Simulation summary

Within r²SCAN+rVV10, Ba2ZrN2Cl2 (I4/mmm) is found to have a volume of 21.6 Å³/atom.
Within rev-vdW-DF2, Cu2Cs2GeS4 (#21) is found to have a volume of 26.3 Å³/atom.